Calculations on trigonal Ag$_3$AlGa$_2$S$_6$ (P31m) (67% unlike-species pairs, P31m ordering) with SevenNet-l3i5 (machine-learned potential) yield a volume of 19.3 Å³ per atom.

Calculations on triclinic C$_{14}$H$_{14}$N$_4$O$_4$ (P$\bar{1}$) (at 1 GPa) with r2SCAN+D3(BJ) yield a lowest optical phonon at the zone centre (negative if imaginary) of 77.99 cm⁻¹.

With rev-vdW-DF2, we obtain for I6Li2Ti (#162) a volume of 32.0 Å³ per atom.

Calculations on trigonal CsCdCoH$_6$ (P312) with PET-OMat-S (machine-learned potential) yield a lowest optical phonon at the zone centre (negative if imaginary) of 35.19 cm⁻¹.

With DFT-LDA, we obtain for Co2Se (Cmcm) a density of states within about 0.2 eV of the Fermi level of 0.957 states/eV per atom, a spin polarisation near the Fermi level of 12.92 % and a largest spin moment on one atom of 1.147 μB.

With HISS+SOC, we obtain for monoclinic TlZn$_2$I$_5$ (C2) an electron effective mass of 1.12 electron masses.

Calculations on triclinic C$_{13}$H$_6$Te$_{12}$ (P$\bar{1}$) with rVV10 yield a volume of 20.8 Å³ per atom.

With vdW-DF2, we obtain for monoclinic Mg$_2$Y$_2$Rh$_4$SnSi$_3$ (C2/m) (46% unlike-species pairs, P$\bar{1}$ ordering) (remark: doubtful: it includes the strain energy of another functional's geometry) an energy relative to the Cm order of -5.958 meV/atom.

With MS0, we obtain for Ti2Ir2Co2ZnAl (P-4m2) a density of states within about 0.2 eV of the Fermi level of 0.303 states/eV per atom, a spin polarisation near the Fermi level of 71.82 % and a largest spin moment on one atom of 1.192 μB.

Calculations on tetragonal Nb$_2$WMo (P4/mmm) with r2SCAN meta-GGA yield a bulk modulus of 235 GPa.

With r2SCAN meta-GGA, we obtain for tetragonal Cd$_4$SSe$_2$Te (P$\bar{4}$m2) (uniaxial [001] strain of +1%, laterally clamped) an electron effective mass of 0.10 electron masses.

With HSE06+D3, we obtain for rhombohedral CS$_{14}$ (R$\bar{3}$m) (remark: without LO-TO splitting) a highest zone-center phonon of 1569 cm⁻¹.

Calculations on trigonal Ga$_2$Al$_4$AsBi$_5$ (P3m1) with DFT (PBEsol) yield an elastic constant C44 of 20.11 GPa, a Poisson's ratio (Hill average) of 0.293, a longitudinal speed of sound in a polycrystal of 3.460 km/s, a transverse speed of sound in a polycrystal of 1.871 km/s and an elastic Debye temperature of 199.4 K.

With DFT (PBEsol), we obtain for monoclinic Ni$_3$Sb$_4$ (C2/m) (at 5 GPa) a density of states within about 0.2 eV of the Fermi level of 0.466 states/eV per atom.

Calculations on cubic MgZrIrIn (F$\bar{4}$3m) with HSE06 hybrid DFT yield a calculated band gap of 1.13 eV.

With r2SCAN+rVV10, we obtain for monoclinic OsS$_2$Br$_{12}$ (C2/m) (at 1.5 GPa) a lattice constant a of 13.46 Å, a lattice constant b of 10.98 Å, a lattice constant c of 6.078 Å, a density of 4.752 g/cm³, a mean distance to the nearest neighbour of 2.339 Å and a shortest distance from S to its first shell of neighbours of 2.192 Å.

With r2SCAN meta-GGA, we obtain for Mg2PbSnS4 (P2/m) a formation energy of -1.04 eV per atom.

Calculations on tetragonal Y$_2$HfN$_2$S$_2$ (I4/mmm) (with the lattice vectors of La$_2$HfN$_2$S$_2$) with HSE06 hybrid DFT yield a calculated smallest direct gap of 1.885 eV.

Calculations on monoclinic SrCuNiP$_2$ (C2) with r2SCAN meta-GGA yield a formation energy of -0.74 eV per atom.

Calculations on monoclinic Cd$_4$S$_3$Te (Pm) with r2SCAN meta-GGA (remark: doubtful) yield a static dielectric constant of 9.7.

Calculations on NbPt3 (Pmmn) with DFT-LDA (remark: doubtful: it includes the strain energy of another functional's geometry) yield a formation energy of -0.68 eV per atom.

With TM, we obtain for trigonal Sr$_3$Sc$_2$ZrO$_9$ (P$\bar{3}$m1) (remark: doubtful: it includes the strain energy of another functional's geometry) a formation energy of -3.05 eV per atom.

Calculations on Sr2Pt3LiAs4 (P-4m2) with DFT (PBEsol) yield a bulk modulus of 97 GPa.

With rVV10, we obtain for monoclinic C$_{10}$H$_4$Cl$_2$N$_4$Te$_4$ (P2$_1$/c) a volume of 15.8 Å³ per atom.